DFT results

HSE06 gives interstitial H in amorphous In2O3 (in cells of 150 atoms) (simulation cell of 150 atoms, sample ID 1) (remark: a learned potential made the glass; not checked against measurements; the RPA puts such levels lower in energy) a (+1/-1) transition level below the conduction band minimum (most stable site for each charge state, hydride only for charge -1) of -1.51 eV and an EC − ε(+1/-1) with each charge state at its lowest-energy site of -0.90 eV.
HSE06 predicts that hydrogen interstitial (H_i) in a-Al-Sn-Zn-O with Al:Sn:Zn = 1:2:4 (per-site values, averaged) (remark: a learned potential made the glass; not checked against measurements; the RPA puts such levels lower in energy; some of its traps are shallow in r2SCAN, and may ionise in a larger cell) has a (+/-) CTL below the CBM of -0.25 eV.
HSE06 (relaxed in HSE06) predicts that amorphous indium zinc oxide (In:Zn = 5:1 in atomic ratio) with interstitial oxygen (site hosting a peroxo group at defect charge 0, one O having In neighbors at 2.26 and 2.33 Å, its partner Zn at 2.06 Å and In at 2.29 and 2.36 Å) (remark: a learned potential made the glass; not checked against measurements, and a related check on crystals missed; one site in one model; a lower form of another sort isn't counted) has a (0/-) CTL below the CBM of 0.12 eV and a (0/-) CTL above the VBM of 1.72 eV.
DD-PBE0 gives an interstitial O2 molecule in a-InGaZnO of composition In:Ga:Zn = 1:4:1 (averaged over sites neighbouring voids) (remark: a learned potential made the glass; not checked against measurements, and a related check on crystals missed) a (0/2-) CTL below the CBM of 1.25 eV, a (0/-) CTL below the CBM of 1.32 eV and a (-/2-) CTL below the CBM of 1.17 eV.
r²SCAN predicts that a single O2 molecule in an interstitial position in amorphous 1:5 In-Ga oxide (adjacent to a void, where the 0 charge state is a spin-triplet O2 molecule with one O coordinated to In at 2.55 Å and the other to no cation) (remark: a learned potential made the glass; not checked against measurements, and a related check on crystals missed; one site in one model; includes a lasting rearrangement of the glass) has a (0/2-) CTL below the CBM of 0.73 eV and a (0/-) CTL below the CBM of 0.97 eV.
DD-PBE0 predicts that interstitial H in amorphous In-Ga-Sn-Zn oxide (In:Ga:Sn:Zn = 2:1:1:2) (145-atom sample no. 1) (remark: a learned potential made the glass; not checked against measurements) has a (+1/-1) transition level below the conduction band minimum (most stable site for each charge state, hydride only for charge -1) of -0.88 eV and an EC − ε(+1/-1) with each charge state at its lowest-energy site of -0.55 eV.
r²SCAN gives oxygen interstitial (O_i) in a-In-Ga-Zn-O with In:Ga:Zn = 5:1:6 (at a site where it rests at charge 0 as a peroxide ion, with O bonded to In at 2.17 Å, Zn at 2.21 Å, In at 2.55 Å, and O bonded to In at 2.13 Å, In at 2.38 Å, In at 2.41 Å) (remark: a learned potential made the glass; not checked against measurements, and a related check on crystals missed; the RPA puts such levels lower in energy; one site in one model) a (0/2-) CTL below the CBM of 0.68 eV.
HSE06 gives Cu_{i} in 2H-MoS2 [No. 194] (remark: a lower state may be missing; less sure for a partly filled d or f shell; this method missed its lab check) a (+/0) CTL below the CBM of 0.11 eV.
DD-RSH-CAM gives Ni_{i} in alpha-As2Te3 [No. 12] (remark: a lower state may be missing; spin-orbit coupling matters here, and is left out; a less sure level; less sure for a partly filled d or f shell; a charge may not be stable; this method missed its lab check) a (2+/+) CTL below the CBM of 0.47 eV.
HSE06 gives substitutional Cl at the O site in a-InGaZnO with In:Ga:Zn = 2:2:1 (oxygen site, nearest neighbors in the defect-free cell: Ga 1.93 Å, In 2.09 Å, Zn 2.15 Å, In 2.15 Å) (remark: a learned potential made the glass; not checked against measurements; one site in one model; one of its charges may have a lower form; includes a lasting rearrangement of the glass) a (+/-) CTL below the CBM of -0.50 eV.
r²SCAN gives interstitial H in amorphous In-Hf-Zn oxide (In:Hf:Zn = 3:1:2) (145-atom sample no. 2) (remark: a learned potential made the glass; not checked against measurements; the RPA puts such levels lower in energy; the trap may ionise in a larger cell) an EC − ε(+1/-1) with each charge state at its lowest-energy site of -0.83 eV.
HSE06 (relaxed in HSE06) predicts that amorphous indium zinc oxide (In:Zn = 2:1 in atomic ratio) with interstitial oxygen (site where the 0 charge state forms a peroxide anion, each O coordinated to two In, at 2.21 and 2.37 Å for one O and 2.18 and 2.18 Å for the other) (remark: a learned potential made the glass; not checked against measurements, and a related check on crystals missed; the RPA puts such levels lower in energy; one site in one model; includes a lasting rearrangement of the glass) has a (0/2-) CTL below the CBM of 0.61 eV.